We ran r2SCAN meta-GGA on Co3Mn4Ru in Pmmm and found that its density of states within about 0.4 eV of the Fermi level is 0.813 states/eV per atom, its spin polarisation near the Fermi level is 61.17 % and its largest spin moment on one atom is 3.147 μB.
We ran SevenNet-l3i5 (machine-learned potential) on a substitutional Re impurity at the Ta site in gamma-Ba4O9Ta2 in P63/m (sublattice concentration 1/4) and found that its substitution energy is 5.4 eV.
When CrMoN4Nb2 in Pm is calculated with HSE06 hybrid DFT, the largest spin moment on one atom is 2.571 μB.
We ran N12 on the (010) surface of Ba2CaIn2Sb4 in C2/m (10.2 Å film) and found that its work function is 3.3 eV.
When a sheet of Hf4Se5Te3 in Pm (2 layers) is calculated with r2SCAN+D3(BJ), the mean distance to the nearest neighbour is 2.718 Å, the height between the outermost atoms is 10.21 Å and the mean spacing of the layers is 6.538 Å.
When Co2GeMg2 in P4/mbm is calculated with PBEsol+DMFT, the largest lasting moment of a d shell in the paramagnet is 0.200 μB and the largest instantaneous moment of a d shell is 1.344 μB.
When a substitutional Sn impurity at the Ta site (14-fold site) in Al3Ta5 in Fmmm (sublattice concentration 1/20) is calculated with r2SCAN+rVV10+SOC (remark: doubtful: it includes the strain energy of another functional's geometry), the substitution energy is 1.3 eV.
When a nanosheet of PtS4V in C2/m (1 monolayer) is calculated with rVV10, the work function is 6.0 eV.
We ran WC on ScSiZr in P4/nmm (remark: doubtful: it includes the strain energy of another functional's geometry) and found that its energy of formation is -0.7 eV/atom.
When Ta8Se3S in I4mm is calculated with rev-vdW-DF2, the energy of formation is -0.5 eV/atom.
We ran HISS on the (001) surface of PbO2 in C2/m (8.4 Å film) and found that its electron affinity is 7.5 eV.
When the (110) surface of YMoN3 in P21/m (6.0 Å film) is calculated with HISS+SOC, the electron affinity is 3.4 eV.
When CrO4W in Cmmm is calculated with DFT (PBEsol) (remark: not the ground state), the net moment is 0.5 μB/atom.
We ran DFT (PBEsol) on Ni substituting for Pt (site 3 of 5) in Mg3Pt12Bi in P4/mmm (1 in 24) (remark: doubtful) and found that its net spin moment of the cell is 0.491 μB.
We ran MS0 on a neutral S vacancy (site 6 of 6) in Ag9BS6 in P1 (pure-element reservoirs, 32-atom supercell) (remark: doubtful: it includes the strain energy of another functional's geometry) and found that its defect formation energy is 0.6 eV.
When a nanosheet of BiGeScTe4 in R3m (1 monolayer) is calculated with rev-vdW-DF2 (remark: doubtful), the ionization energy is 5.9 eV.
We ran v2-sregTM on neutral antisite Mg on the Y sublattice in Mg9SrY2 in R-3m (supercell of 48 atoms) and found that its density of states within about 0.4 eV of the Fermi level is 0.761 states/eV per atom.
We ran r2SCAN+D3(BJ)-ATM on the (010) surface of Fr2Tl3I5 in C2/m (10.1 Å film) and found that its calculated smallest direct gap is 3.322 eV.
We ran r2SCAN+D3(BJ)-ATM on the RuZnZr2(110) surface in P4/mmm (thickness t = 9.2 Å) and found that its surface energy is 2.0 J/m2.
We ran r2SCAN meta-GGA on chalcopyrite CdSb2Si and found that its hole mass (harmonic mean over directions) is 0.091 m_e.
When a neutral Au vacancy (site 4 of 4) in Ba2Au5Ge3 in P-4m2 (30-atom cell) is calculated with DFT (PBEsol), the density of states within about 0.4 eV of the Fermi level is 0.359 states/eV per atom.
When neutral antisite B on the vanadium sublattice in B3TaV in Cmcm (pure-element reservoirs, 50-atom supercell) is calculated with r2SCAN meta-GGA, the defect formation energy is 4.9 eV.
When Ag2As2Si in I-42d is calculated with HSE06 hybrid DFT, the volume is 21 Å³/atom.
We ran HSE06 hybrid DFT on neutral antisite Ru on the Ti sublattice (site 3 of 3) in NbRu6Ta2Ti3 in P4mm (supercell of 24 atoms) and found that its density of states within about 0.4 eV of the Fermi level is 0.523 states/eV per atom.